Computed values

With PBE, we obtain for In3Sb3SeTe5S3 in Cm (remark: doubtful: it includes the strain energy of another functional's geometry) an energy of mixing from In3Sb3SeTe8 and In3Sb3SeS8 in the Cm structure of 23.59 meV/atom.
Calculations on In3Sb3SeTe2S6 in Cm with PBE+D3 yield an energy of mixing from In3Sb3SeTe8 and In3Sb3SeS8 in the Cm structure of 15.88 meV/atom.